Simulation summary

Compound & Symmetry & Method & Energy of mixing from Cs4Ag2PAs and Rb4Ag2PAs in the Amm2 structure [meV/atom] \\
\hline
CsRb$_3$Ag$_2$PAs & Pm & HSE06 & 5.032 \\